Within r2SCAN, Zr diffusion along the Σ3 (112)[1-10] symmetric tilt grain boundary in bcc Mo (remark: this method missed its lab check) is found to have an energy change on segregation from the lowest-energy site in bulk Mo (negative if energetically favourable) of -0.06 eV.